First-principles data

tetragonal N₈Si₅Zr in I4̄
functional: HSE06
computed direct band gap: 4.729 eV

tetragonal AlCuS₂ in P4₂/m
functional: HLE17
harmonic mean of the directional hole effective masses: 1.377 m_e
observed: AlCuS2 (I-42d): hole mass 1.1 m_e (single crystal, heavy holes, topmost valence band V1, from exciton translation mass 1.0-1.3, exciton reflectivity analysis)

rhombohedral Al₃Nb₂Ni in R3̄m
functional: r²SCAN
volume: 15 Å³/atom

GaAl3P3Bi in R3m
functional: MACE-MPA-0 (machine-learned potential)
B0: 75 GPa